Computed values

| formula | symmetry | system | method | isomer shift (IS) at the Sn site relative to CaSnO3 or SnO2 [mm/s] | quadrupolar splitting for Sn [mm/s] | V_zz at the Sn nucleus [×10²¹ V/m²] | EFG asymmetry parameter η at the Sn site |
|---|---|---|---|---|---|---|---|
| SnNbTa4 | C2/m, no. 12 | 119Sn Mössbauer parameters | r2SCAN | 1.39 | 0.29 | -3.39 | 0.41 |
| SnZn11 | I4_1/amd, no. 141 | 119Sn Mössbauer parameters | r2SCAN | 3.46 | 0.45 | -5.39 | 0.00 |